[r2SCAN] dititanium carbide in #164: average DOS within approximately ±0.2 eV of the Fermi level = 0.702 states/eV per atom, polarization-averaged intraband plasma energy = 3.516 eV, bare in-plane plasma frequency ωp,ab = 3.869 eV, c-axis Drude plasma frequency = 2.672 eV, orientationally averaged ρλ figure of merit = 14.02 10⁻¹⁶ Ω m², ρ0λ within the basal plane = 11.55 10⁻¹⁶ Ω m²
[r²SCAN+D4] antifluorite lithium oxide, +4.5% uniaxial strain along [001], other dimensions held: static dielectric constant ε0 = 7.5; vs experimental value: unstrained Li2O (Fm-3m): static permittivity = 8.1 (single crystal, 298 K)
[RPA@r²SCAN] MgAlB4 in P6/mmm: formation energy per atom = -0.18 eV atom⁻¹
[EV93] FrCs3Br4Cl4 in Amm2 (remark: doubtful): reciprocal of the direction-averaged inverse hole effective mass = 1.299 m_0
[PBEsol] molybdenum carbide Mo4C3 in #65: average volume per atom = 11.0 Å³ per atom
[PBEsol] Ag4Pd4Ge in I4/mmm, on the lattice of Cu4Ag4Ge: lowest optical-branch frequency at the BZ center (negative for an imaginary mode) = 106.3 1/cm
[PET-MAD-S 1.6+D3(BJ) (machine-learned potential)] NaGeP in #156: elastic stiffness constant C44 = 26.27 GPa, Poisson's ratio (Voigt–Reuss–Hill average) = 0.210, longitudinal acoustic velocity (polycrystalline average) = 5.267 km s⁻¹, transverse wave speed cT in a polycrystalline solid = 3.192 km s⁻¹, Debye temperature from elastic constants = 381.2 K
[r2SCAN] ordered MgHf0.5Zr0.5N2 in #10, +2.4% biaxial strain in the (010) plane: calculated minimum direct band gap = 1.420 eV
[r2SCAN] HfFeIrGa in F-43m (remark: doubtful): formation energy per atom = -0.53 eV atom⁻¹
[HSE06] intermetallic Ti3Rh5 in #123: formation energy per atom = -0.85 eV atom⁻¹
[r²SCAN+rVV10] intermetallic V3Mn6Al2Ga in #71 (remark: doubtful: it includes the strain energy of another functional's geometry): formation energy per atom = -0.38 eV atom⁻¹
[LDA] tin lead telluride SnPb3Te4 in #221: transverse wave speed cT in a polycrystalline solid = 1.931 km s⁻¹, Debye temperature from elastic constants = 201.4 K
[HSE06] intermetallic SrLa2Cu in #99, on the lattice of SrLa2Ag: calculated energy gap = 0.00 eV
[HISS] CdGePBi in I212121: calculated energy gap = 0.16 eV
[r²SCAN+rVV10] ScGeSe3 in #36, +0.5% biaxial strain in the (010) plane (remark: without LO-TO splitting): highest-frequency Γ mode without LO–TO splitting = 282 1/cm
[PBEsol] Lu2C3N6 in #12: Debye temperature from elastic constants = 427.6 K